DFT results

Within MACE-MPA-0+D3(BJ) (machine-learned potential), In$_{2}$GaAlO$_{6}$ [P$\bar{6}$m2] is found to have a volume of 11.4 Å³ per atom.
PtMn$_{3}$ [Pm$\bar{3}$m] was studied in PBE (remark: not the ground state), where its volume equals 12.1 Å³ per atom.
HfTi$_{2}$NbSi$_{4}$ [Pmmm] (+2.4% (001) biaxial strain) was studied in PBE, where its volume equals 16.1 Å³ per atom.
Within rev-vdW-DF2, Ge$_{8}$SSe$_{5}$Te$_{2}$ [Pm] is found to have a formation energy of -0.20 eV per atom.
cinnabar (mercury(II) sulfide) (-3% (0001) biaxial strain) was studied in PBE+D3(BJ) (remark: doubtful), where its mean electron effective mass equals 0.70 electron masses. Measurements on unstrained HgS (β, F-43m) find an electron mass of 0.028 m_e.
Cu$_{2}$AsCl [P3m1] was studied in PBE (remark: without LO-TO splitting), where its highest zone-center phonon frequency equals 277 cm⁻¹.
Y$_{3}$ScRh$_{4}$ [Im$\bar{3}$m] was studied in r2SCAN+SOC, where its density of states within about 0.2 eV of the Fermi level equals 0.425 states/eV per atom.
Within PBEsol, Mg$_{3}$Zn$_{2}$O$_{5}$ [R$\bar{3}$m] (+3% strain along [0001], no Poisson relaxation) is found to have a computed smallest direct gap of 2.576 eV.
lead titanium oxide (PbTiO$_{3}$) [Amm2] (-1% (001) biaxial strain) was studied in GLLB-SC, where its computed band gap equals 3.61 eV.
Within LDA, a freestanding sheet of niobium(IV) selenide (NbSe$_{2}$) (in-plane ε$_{xx}$ = ε$_{yy}$ = +0.75%) is found to have a density of states within about 0.2 eV of the Fermi level of 0.919 states/eV per atom, an energy relative to the unstrained cell of 1.541 meV/atom and a mean in-plane stress, positive in tension of 0.911 N/m.
Within SevenNet-0 (machine-learned potential), MgZnSn$_{2}$O$_{6}$ [R3] (+3.6% (0001) biaxial strain) is found to have a volume of 12.3 Å³ per atom.
Within PBEsol, siderite (FeCO3) [R-3c] (-2% biaxial strain in the (11-20) plane) is found to have a strain normal to the (11-20) plane of 1.977 %.
Within r2SCAN, Ta$_{2}$CSi [R$\bar{3}$m] is found to have a density of states within about 0.2 eV of the Fermi level of 0.637 states/eV per atom and a mean Fermi velocity of 5.377 10⁵ m/s.
potassium fluoride (KF) [Fm$\bar{3}$m] (uniaxial strain ε = -2% along [001]) was studied in r2SCAN+D3(BJ)-ATM, where its static dielectric constant equals 5.2. As measured, unstrained KF (Fm-3m) has a static permittivity of 5.514 (300 K).
Within PBE, ScSi$_{2}$TaO$_{8}$ [I$\bar{4}$m2] (uniaxial strain ε = -2% along [001]) is found to have a computed smallest direct gap of 3.820 eV.
CdZn$_{4}$S$_{5}$ [I$\bar{4}$m2] was studied in PBE, where its formation energy equals -0.79 eV per atom.